Computed values

| Formula | Symmetry | Functional | Result |
|---|---|---|---|
| Si₂Se | Cmcm | HSE06 + spin-orbit coupling | undoped conductivity σ along lattice vector c divided by scattering time τ at 300 K 6.6e-05 ×10¹⁸ per Ω m s; undoped conductivity σ along lattice vector c divided by scattering time τ at 600 K 0.020 ×10¹⁸ per Ω m s; undoped conductivity σ along lattice vector c divided by scattering time τ at 900 K 0.17 ×10¹⁸ per Ω m s |
| Lu2Se3 | Fddd | r2SCAN+rVV10 | average on-site force constant of Lu 131 N/m; average on-site force constant of Se 109 N/m |